First-principles data

ωB97M-V/SMD//B3LYP-D4 predicts that Al–O bond cleavage in AlCl₂(H₂O)-OAl(OH)₂(H₂O) (a cluster model of Al₂O₃) by F⁻ in aqueous solution (microsolvated by 3 extra waters, 1 mol/L etchant, metal binds the entering ligand first) (remark: this method missed its lab check; includes the metal's uptake of water; the metal may hold too few waters; forms with a further bridge, which can be much lower, were left out) has a Gibbs energy of the reactant complex relative to the separated reactants (25 °C) of -27.1 kJ/mol, a Gibbs energy of the first transition state relative to the separated reactants (Al-F forms and H transfer, 25 °C) of 3.1 kJ/mol, a Gibbs energy of the intermediate relative to the separated reactants (with the bond whole and a new group other than water on the metal, 25 °C) of -66.4 kJ/mol, a Gibbs energy of the second transition state relative to the separated reactants (Al-O breaks, 25 °C) of -17.6 kJ/mol and a Gibbs energy of the product complex relative to the separated reactants (25 °C) of -48.6 kJ/mol.
PBE0-D3(BJ)/SMD//B3LYP-D4 gives Si–O bond cleavage in Si(OH)₂F-OSiH₃ (a cluster model of SiO₂) by HF in aqueous solution (plus 6 explicit H2O, etchant conc. 1 M, proceeding associatively) (remark: this method missed its lab check) a Gibbs energy of the reactant complex relative to the separated reactants (25 °C) of 9.8 kJ/mol, a Gibbs energy of the first transition state relative to the separated reactants (Si-F forms, 25 °C) of 38.4 kJ/mol, a Gibbs energy of the first intermediate relative to the separated reactants (adduct, 25 °C) of 19.1 kJ/mol, a Gibbs energy of the second transition state relative to the separated reactants (H transfer, 25 °C) of 38.6 kJ/mol, a Gibbs energy of the second intermediate relative to the separated reactants (adduct, 25 °C) of 35.2 kJ/mol and a Gibbs energy of the third transition state relative to the separated reactants (Si-O breaks, 25 °C) of 39.8 kJ/mol.
PBE0-D3(BJ)/SMD//B3LYP-D4 predicts that the aqueous cleavage of the In-N bond of InF2(H2O)-NHIn(OH)2(H2O) (a cluster model of InN) by HF (3 further explicit waters, etchant at 1 mol/L, a path on which the metal first binds the new group) (remark: this method missed its lab check; includes the metal's uptake of water; the metal may hold too few waters; forms with a further bridge, which can be much lower, were left out) has a Gibbs energy of the reactant complex relative to the separated reactants (25 °C) of -54.2 kJ/mol, a Gibbs energy of the first transition state relative to the separated reactants (In-F forms, 25 °C) of -21.2 kJ/mol, a Gibbs energy of the intermediate relative to the separated reactants (with the bond whole and a new group other than water on the metal, 25 °C) of -66.6 kJ/mol, a Gibbs energy of the second transition state relative to the separated reactants (In-N breaks and 2 H transfers, 25 °C) of 3.9 kJ/mol and a Gibbs energy of the product complex relative to the separated reactants (25 °C) of -71.7 kJ/mol.
LC-ωPBE-D3(BJ)/SMD//B3LYP-D4 gives the reaction in which H₂SO₅ oxidizes the Si-Si bond of the silicon model cluster SiHF₂-SiH₃ in water (3 extra explicit H2O, preassociated etchant at 1 mol/L, multistep oxidation) (remark: this method missed its lab check) a Gibbs energy of the reactant complex relative to the separated reactants (25 °C) of 25.2 kJ/mol, a Gibbs energy of the intermediate relative to the separated reactants (adduct, 25 °C) of 45.4 kJ/mol, a Gibbs energy of the second transition state relative to the separated reactants (Si-O forms, Si-Si breaks, O-O breaks and H transfer, 25 °C) of 83.5 kJ/mol and a Gibbs energy of the product complex relative to the separated reactants (25 °C) of -524.1 kJ/mol.
r2SCAN-D4/SMD//B3LYP-D4 gives the aqueous oxidation of the Zn-Se bond of Zn(OH)(H2O)2-SeH (a cluster model of ZnSe) by Br2 (3 further explicit waters, etchant at 1 mol/L, multistep oxidation) (remark: this method missed its lab check; includes the metal's uptake of water; the metal may hold too few waters) a Gibbs energy of the reactant complex relative to the separated reactants (25 °C) of -7.4 kJ/mol, a Gibbs energy of the first transition state relative to the separated reactants (Se-Br forms, 25 °C) of 0.3 kJ/mol, a Gibbs energy of the intermediate relative to the separated reactants (with the bond whole and no new group other than water on the metal, 25 °C) of -84.5 kJ/mol and a Gibbs energy of the product complex relative to the separated reactants (25 °C) of -133.9 kJ/mol.
ωB97M-V/C-PCM//B3LYP-D4 gives the splitting of the silicon model compound SiF₃-SiH₂F at the Si-Si bond by HF in water (plus 3 explicit H2O, etchant conc. 1 M, proceeding associatively) (remark: this method missed its lab check) a Gibbs energy of the reactant complex relative to the separated reactants (25 °C) of 8.4 kJ/mol, a Gibbs energy of the first transition state relative to the separated reactants (Si-F forms, Si-O forms and H transfer, 25 °C) of 43.9 kJ/mol, a Gibbs energy of the intermediate relative to the separated reactants (adduct, 25 °C) of 40.1 kJ/mol, a Gibbs energy of the second transition state relative to the separated reactants (Si-Si breaks and H transfer, 25 °C) of 111.6 kJ/mol and a Gibbs energy of the product complex relative to the separated reactants (25 °C) of -122.8 kJ/mol.
LC-ωPBE-D3(BJ)/SMD//B3LYP-D4 predicts that the aqueous oxidation of the Si-Si bond of SiH-Si at a corner of a ten-atom cage cut from silicon and capped with H, as on a (111) face (a cluster model of silicon) by peracetic acid with HF (3 extra explicit H2O, preassociated etchant at 1 mol/L, multistep oxidation) (remark: this method missed its lab check) has a Gibbs energy of the reactant complex relative to the separated reactants (25 °C) of 17.1 kJ/mol, a Gibbs energy of the intermediate relative to the separated reactants (adduct, 25 °C) of 115.4 kJ/mol, a Gibbs energy of the second transition state relative to the separated reactants (Si-O forms, Si-Si breaks, O-O breaks and H transfer, 25 °C) of 134.1 kJ/mol and a Gibbs energy of the product complex relative to the separated reactants (25 °C) of -439.4 kJ/mol.
LC-ωPBE-D3(BJ)/SMD//B3LYP-D4 predicts that the aqueous oxidation of the Al-As bond of AlCl2(H2O)-AsH2 (a cluster model of AlAs) by Br2 (3 further explicit waters, etchant at 1 mol/L, multistep oxidation) (remark: this method missed its lab check; includes the metal's uptake of water; the metal may hold too few waters) has a Gibbs energy of the reactant complex relative to the separated reactants (25 °C) of -5.8 kJ/mol, a Gibbs energy of the intermediate relative to the separated reactants (with the bond whole and no new group other than water on the metal after the oxidant has split, 25 °C) of -256.2 kJ/mol, a Gibbs energy of the second transition state relative to the separated reactants (Al-As breaks, 25 °C) of -247.9 kJ/mol and a Gibbs energy of the product complex relative to the separated reactants (25 °C) of -287.4 kJ/mol.
ωB97M-V/C-PCM//B3LYP-D4 gives water attack on the SiN_x model cluster Si(NH₂)₃-NH₂ in the aqueous phase with rupture of the Si–N bond (2 additional explicit water molecules, pure water, associative mechanism) (remark: this method missed its lab check) a Gibbs energy of the reactant complex relative to the separated reactants (25 °C) of 22.2 kJ/mol, a Gibbs energy of the first transition state relative to the separated reactants (Si-O forms, 25 °C) of 82.2 kJ/mol, a Gibbs energy of the intermediate relative to the separated reactants (adduct, 25 °C) of 5.9 kJ/mol, a Gibbs energy of the second transition state relative to the separated reactants (Si-N breaks, 25 °C) of 4.3 kJ/mol and a Gibbs energy of the product complex relative to the separated reactants (25 °C) of -28.3 kJ/mol.
ωB97M-V/SMD//B3LYP-D4 gives Si–O bond cleavage in SiF₃-OSiH₃ (a cluster model of SiO₂) by H₃PO₄ in aqueous solution (1 additional explicit water molecule(s), etchant 1 mol/L, associative pathway) (remark: this method missed its lab check) a Gibbs energy of the reactant complex relative to the separated reactants (25 °C) of 23.1 kJ/mol, a Gibbs energy of the first intermediate relative to the separated reactants (adduct, 25 °C) of 16.8 kJ/mol, a Gibbs energy of the second transition state relative to the separated reactants (Si-O forms, 25 °C) of 39.6 kJ/mol, a Gibbs energy of the second intermediate relative to the separated reactants (adduct, 25 °C) of 31.4 kJ/mol, a Gibbs energy of the third intermediate relative to the separated reactants (adduct, 25 °C) of 34.8 kJ/mol and a Gibbs energy of the fourth transition state relative to the separated reactants (H transfer, 25 °C) of 43.7 kJ/mol.
ωB97M-V/C-PCM//B3LYP-D4 gives acidic W–O hydrolysis (cluster: WO₂(OH)-OWO₂OH, model for: WO₃, etchant: aq. H₃O⁺) (4 additional explicit water molecules, 1 M etchant, hydrolysis) (remark: this method missed its lab check; includes the metal's uptake of water; the metal may hold too few waters; forms with a further bridge, which can be much lower, were left out) a Gibbs energy of the reactant complex relative to the separated reactants (25 °C) of -65.0 kJ/mol and a Gibbs energy of the product complex relative to the separated reactants (25 °C) of -42.7 kJ/mol.
PBE0-D3(BJ)/SMD//B3LYP-D4 gives aqueous OH⁻ attack breaking the Si-O bond of Si(OSiH₃)₂(OH)-OH (SiO₂ cluster model) (plus 3 explicit H2O, etchant conc. 1 M, proceeding associatively) (remark: this method missed its lab check) a Gibbs energy of the reactant complex relative to the separated reactants (25 °C) of -16.4 kJ/mol, a Gibbs energy of the first transition state relative to the separated reactants (Si-O forms and H transfer, 25 °C) of 48.0 kJ/mol, a Gibbs energy of the intermediate relative to the separated reactants (adduct, 25 °C) of 14.0 kJ/mol, a Gibbs energy of the second transition state relative to the separated reactants (Si-O breaks and H transfer, 25 °C) of 45.5 kJ/mol and a Gibbs energy of the product complex relative to the separated reactants (25 °C) of -12.6 kJ/mol.
PBE0-D3(BJ)/SMD//B3LYP-D4 gives aqueous H₂O₂ with F⁻ oxidizing the Ge-Ge bond of the germanium model cluster GeH(GeH₃)₂-GeH₃ (3 extra waters included explicitly, relative to the preassociated etchant at 1 M, single-step oxidation path) (remark: this method missed its lab check) a Gibbs energy of the reactant complex relative to the separated reactants (25 °C) of 17.9 kJ/mol, a Gibbs energy of the transition state relative to the separated reactants (2 Ge-O bonds form, Ge-Ge breaks, O-O breaks and H transfer, 25 °C) of 152.7 kJ/mol and a Gibbs energy of the product complex relative to the separated reactants (25 °C) of -296.3 kJ/mol.
LC-ωPBE-D3(BJ)/SMD//B3LYP-D4 predicts that Ge–O bond cleavage in Ge(OH)₃-OGe(OH)₃ (a cluster model of GeO₂) by H₃PO₄ in aqueous solution (plus 2 explicit H2O, etchant conc. 1 M, proceeding associatively) (remark: this method missed its lab check) has a Gibbs energy of the reactant complex relative to the separated reactants (25 °C) of 1.4 kJ/mol, a Gibbs energy of the first transition state relative to the separated reactants (Ge-O forms, 25 °C) of 25.1 kJ/mol, a Gibbs energy of the first intermediate relative to the separated reactants (adduct, 25 °C) of 16.5 kJ/mol, a Gibbs energy of the second transition state relative to the separated reactants (H transfer, 25 °C) of 33.8 kJ/mol, a Gibbs energy of the second intermediate relative to the separated reactants (adduct, 25 °C) of 23.0 kJ/mol and a Gibbs energy of the third transition state relative to the separated reactants (Ge-O breaks, 25 °C) of 27.5 kJ/mol.
PBE0-D3(BJ)/SMD//B3LYP-D4 gives Si–O bond cleavage in Si(OH)₃-OSi(OH)₃ (a cluster model of SiO₂) by H₃PO₄ in aqueous solution (plus 6 explicit H2O, etchant conc. 1 M, proceeding associatively) (remark: this method missed its lab check) a Gibbs energy of the reactant complex relative to the separated reactants (25 °C) of -6.1 kJ/mol, a Gibbs energy of the first transition state relative to the separated reactants (Si-O forms, 25 °C) of 59.9 kJ/mol, a Gibbs energy of the intermediate relative to the separated reactants (adduct, 25 °C) of 49.9 kJ/mol, a Gibbs energy of the second transition state relative to the separated reactants (Si-O breaks and H transfer, 25 °C) of 59.6 kJ/mol and a Gibbs energy of the product complex relative to the separated reactants (25 °C) of 5.7 kJ/mol.
PBE0-D3(BJ)/SMD//B3LYP-D4 predicts that the aqueous cleavage of the Si-Ge bond of Si(OH)-Ge at a corner of a ten-atom cage cut from silicon and capped with H, as on a (111) face, with Si elsewhere (a cluster model of SiGe) by F⁻ (plus 3 explicit H2O, etchant conc. 1 M, proceeding associatively) (remark: this method missed its lab check) has a Gibbs energy of the reactant complex relative to the separated reactants (25 °C) of 17.3 kJ/mol, a Gibbs energy of the first transition state relative to the separated reactants (Si-F forms, 25 °C) of 46.0 kJ/mol, a Gibbs energy of the first intermediate relative to the separated reactants (adduct, 25 °C) of 30.5 kJ/mol, a Gibbs energy of the second intermediate relative to the separated reactants (with the bond broken and a new group on the center, 25 °C) of 29.0 kJ/mol, a Gibbs energy of the third transition state relative to the separated reactants (H transfer, 25 °C) of 60.0 kJ/mol and a Gibbs energy of the product complex relative to the separated reactants (25 °C) of -6.2 kJ/mol.